We ran MACE-MPA-0+D3(BJ) (machine-learned potential) on CdAlAsS [R3m] and found that its incompressibility is 66 GPa.
When MgZn2S2Se [P3m1] is calculated with r²SCAN+D3(BJ), the calculated lowest direct bandgap is 2.272 eV.